Formula & Symmetry & System & Method & Remark & Result \\
\hline
trigonal Sc₆PtTe₂ & P31m & neutral vacant Te site, 27-atom supercell, referenced to the pure elements & HSE06 & doubtful: it includes the strain energy of another functional's geometry & formation enthalpy 4.32 eV \\
tetragonal Pd₁₄AuBi & P4/mmm & neutral Au-on-Pd antisite defect (site 4 of 5), 32-atom supercell, referenced to the pure elements & HSE06 & doubtful: it includes the strain energy of another functional's geometry & formation enthalpy -0.31 eV \\
InAlSe3 & - & neutral Se vacancy (next to 1 Al) in a sheet, 45-atom cell & r2SCAN & doubtful & E_vac − E_VBM 6.35 eV \\
zeta-V₄C₃(112̄0) surface & - & 4.3 Å slab & LDA & - & electron work function 4.02 eV \\
tetragonal NaAuC₂ & P4/mmm & - & r2SCAN & - & V/N 18.1 Å^3/atom \\
In2Al2NP3 & P3m1 & (11-20) surface, 9.6 Å film & HSE06 & - & EA 4.11 eV \\
orthorhombic VGaO₃(110) surface & Cmcm & 9.0 Å slab & PBEsol & not the ground state & density of electronic states g(E) within roughly 0.2 eV on either side of the Fermi level 0.270 states/eV per atom; spin polarization near the Fermi level 72.95 %; maximum local spin moment 1.291 μB \\
Sr₄Mg₃ & - & thin (110)-oriented layer, roughly 9 angstroms thick & PBEsol & - & unit cell dimension a 5.716 Å; length of lattice vector b 32.66 Å; mean nearest-neighbour (NN) spacing 3.402 Å; thickness excluding van der Waals radii 6.002 Å \\
Y3NbO7 & C2221 & neutral Y vacancy (7-fold site), 44-atom cell, from the pure elements & WC & doubtful: it includes the strain energy of another functional's geometry & formation enthalpy 13.76 eV \\
Pd5AuCu2 & I4/mmm & neutral C interstitial, 32-atom cell & PBEsol & - & density of electronic states g(E) within roughly 0.4 eV on either side of the Fermi level 0.785 states/eV per atom \\
cubic ZrCoNiZn(110) surface & F4̄3m & 8.5 Å slab & r2SCAN & - & surface energy γ 1.82 J m⁻² \\
Ru2IrSi3 & P4/mmm & (110) surface, 6.3 Å film & PBEsol & doubtful & density of electronic states g(E) within roughly 0.2 eV on either side of the Fermi level 0.408 states/eV per atom \\
trigonal BaY₂S₃ & P3̄m1 & Br incorporated on the S sublattice (next to 3 Ba and 3 Y), Br doping level: 8.33% & r2SCAN & - & unit cell dimension a 4.049 Å; length of lattice vector c 10.35 Å; mean dopant-site bond length (CN = 6) 3.130 Å; ΔV/V (per-atom volumes) 1.219 % \\
orthorhombic YScInN₃(010) surface & Pmmn & 4.7 Å slab & HSE06 & - & EA 1.91 eV \\
hexagonal Mo₄InGeC₂(112̄0) surface & P6̄m2 & 6.2 Å slab & HSE06 & - & density of electronic states g(E) within roughly 0.2 eV on either side of the Fermi level 0.409 states/eV per atom \\
GaAlBi2 & I-42d & (110) surface, 4.5 Å film & MS-B86bl & - & EA 3.55 eV \\
CdHg4Se2Te3 & R3m & (11-20) surface, 9.0 Å film & HSE06 & doubtful: the cells may differ in a second way, such as a distortion that only some of them made, so their differences needn't come from the stated change & EA 4.18 eV \\
triclinic Zn₄In₄GaGe₃ & P1 & - & SevenNet-l3i5 (machine-learned potential) & doubtful: it relaxed to a cell whose proportions differ from the given one's by over 8% & G_VRH 7.61 GPa; polycrystalline Young's modulus (Hill) 21.64 GPa; highest Gamma-point phonon wavenumber of the calculated cell 175.8 cm⁻¹; mixing energy relative to ZnInGa and ZnInGe in the C2/m structure 0.942 meV atom⁻¹; ν_VRH 0.421; polycrystalline longitudinal sound velocity 2.896 km s⁻¹ \\
cubic Cr₃Co & Pm3̄n & neutral Co-on-Cr antisite defect, periodic cell with 32 atoms & r2SCAN & doubtful & average outward displacement of the defect's nearest neighbors -0.004 Å; greatest distance moved by any host atom 0.041 Å \\
Co3PdNi3 & R3 & neutral Pd-on-Co antisite, 28-atom cell & r2SCAN & - & density of electronic states g(E) within roughly 0.4 eV on either side of the Fermi level 0.957 states/eV per atom; spin polarization near the Fermi level -73.24 %; cell spin magnetic moment 30.89 μB; maximum local spin moment 2.041 μB \\
tetragonal Zr₂Ni₂GeSb(110) surface & I4̄2d & 6.3 Å slab & r2SCAN+rVV10 & - & surface energy γ 1.87 J m⁻² \\
Sr3Mg2Zn7 & C2/m & (100) surface, 9.3 Å film & HSE06 & - & density of electronic states g(E) within roughly 0.2 eV on either side of the Fermi level 0.491 states/eV per atom \\
MgYAuCu & - & thin (110)-oriented layer, roughly 7 angstroms thick & HISS+SOC & - & calculated bandgap 0.00 eV \\
hexagonal Ca₂VIr₃ & P6₃/mmc & - & r2SCAN & - & unit cell dimension a 5.535 Å; length of lattice vector c 7.918 Å \\